Mg3Au4Mn (No. 139), under biaxial strain of +2.25% in the (001) plane, other dimensions fixed
functional: r2SCAN meta-GGA
magnetization M: 0.55 μB/atom

InNiCoSb (No. 51), (100) biaxial strain, ε = +1.5%
functional: r2SCAN meta-GGA
magnetization M: 0.27 μB/atom

Cu2MnGa (Fm-3m)
functional: r²SCAN+SOC
magnetization M: 0.98 μB/atom

NiIn2AlO6 (R3)
functional: AM05
magnetization M: 0.10 μB/atom